Computed values

formula, case, functional, remark, most positive stable charge state [e]
ferroelectric orthorhombic hafnium dioxide, titanium atom occupying a hafnium lattice site neighboring an yttrium atom occupying a hafnium lattice site, DFT-HSE06, the host may rearrange around Ti_Hf–Y_Hf(+1); shallow levels aren't counted, 1